Computed values

We ran HSE06 on r²SCAN geometries on an O atom (bonded to 2 Ga and 1 Zn; 2.95 Å from the defect) at an O vacancy holding one H (charge +1; as H on metal; the missing O was bonded to 2 Ga and 1 Zn; nearest metals Zn at 2.0 Å, Ga at 2.5 Å, Ga at 3.3 Å, In at 3.6 Å and In at 3.7 Å) in InGaZnO$_4$ in a low-density amorphous state at 4.75 g/cm³ (remark: such values missed their lab check; a learned potential made the glass; includes a lasting rearrangement of the glass) and found that its quadrupole coupling C_Q of ¹⁷O is 4.80 MHz.